hydrogen interstitial (H_i) in a-In-Ga-Zn-O with In:Ga:Zn = 5:1:6 (mean over sites) was studied in HSE06 (remark: a learned potential made the glass; probably too shallow; leaves out levels buried in the valence band, so may be too shallow), where its EKS − E_CBM for the occupied H level, q = -1 equals -1.71 eV. Within r²SCAN, interstitial H in amorphous InGaZnO4 (cooled at 3 K/ps) (mean over sites) (remark: a learned potential made the glass; probably too shallow; leaves out levels buried in the valence band, so may be too shallow) is found to have an EKS − E_CBM for the occupied H level, q = -1 of -1.01 eV. hydrogen interstitial (H_i) in a-In-Ga-Zn-O with In:Ga:Zn = 2:3:1 (mean over sites) was studied in HSE06 (remark: a learned potential made the glass; probably too shallow; leaves out levels buried in the valence band, so may be too shallow), where its EKS − E_CBM for the occupied H level, q = -1 equals -2.19 eV. Within HSE06, hydrogen interstitial (H_i) in a-In-Ga-Zn-O with In:Ga:Zn = 3:1:1 (mean over sites) (remark: a learned potential made the glass; probably too shallow; leaves out levels buried in the valence band, so may be too shallow) is found to have an EKS − E_CBM for the occupied H level, q = -1 of -1.75 eV. interstitial H in non-crystalline Ga-Zn oxide of metal ratio Ga:Zn = 5:1 (mean over sites) was studied in HSE06 (relaxed in HSE06) (remark: a learned potential made the glass; probably too shallow; leaves out levels buried in the valence band, so may be too shallow), where its EKS − E_CBM for the occupied H level, q = -1 equals -2.79 eV. interstitial H in non-crystalline In-Ga oxide of metal ratio In:Ga = 2:1 (mean over sites) was studied in HISS (remark: a learned potential made the glass; leaves out levels buried in the valence band, so may be too shallow), where its EKS − E_CBM for the occupied H level, q = -1 equals -2.75 eV.